DFT results

PdNbTi2 (Fm-3m) by r2SCAN+rVV10 → width of the hyperbolic range of photon energy 0.00 eV, chroma C* 3, lightness L* 86.7, redness a* 0.00, yellowness b* 3, least plasma energy over polarisations 4.45 eV
TlFeBr3 (Pnma), (011) surface by r2SCAN+rVV10 → surface energy 0.31 J/m2